- β-Ga2O3 (C2/m), Al on Ga's site next to Ca on Ga's site, charge +1, spin 1, on the Ga site with 6 O at a mean 2.00 Å and the Ga site with 6 O at a mean 2.00 Å, about C1 symmetry, nucleus: Ga with 4 O at 1.80 to 1.92 Å, 3.86 Å from the atom with the most spin: DD-PBE0 on HSE06 geometries quadrupole coupling eQVzz/h of ⁶⁹Ga 38.3 MHz, net spin on the atom (in its Voronoi cell) -0.005 electrons
- gas-phase dissociative electron attachment e⁻ + Si(NEtMe)(OMe)2 → Si(OMe)2 + NEtMe⁻: CCSD(T)//ωB97X-D3(BJ) (remark: not checked against measurements) thermochemical threshold energy at 0 K 1.32 eV
- orthorhombic dimolybdenum carbide (Mo₂C) (Pbcn), diffusion of interstitial N, equilibrium configuration N replacing C (host C ejected), highest transition state on the [001] path, 4-fold Mo coordination: DFT-r2SCAN Bader charge of N -1.29 e, Bader volume of N 9.2 Å³
- amorphous In-Zn oxide (In:Zn = 5:1), In atom (bonded to 5 O; to 6 O without the defect; 2.71 Å from the defect) at an O vacancy with one H 3.7 Å away (charge -1; as H on metal; the missing O was bonded to 3 In; the metals nearest to the vacant site are In at 1.9 Å, In at 2.0 Å, In at 2.4 Å, In at 2.7 Å and Zn at 4.0 Å): HSE06 on r2SCAN geometries (remark: such values missed their lab check, which had only other elements; a learned potential made the glass; the structure isn't a minimum in HSE06; it may ionize in a larger cell; metals trap two of the electrons, and in HSE06 such forms are almost never as stable as charge +1) quadrupole coupling C_Q of ¹¹⁵In 247 MHz